Simulation summary

NbZr3N4 (Pmmm), using the HfZr3N4 cell parameters; HSE12s; density of states N(E) averaged over approximately E_F ± 0.2 eV 0.327 states/eV per atom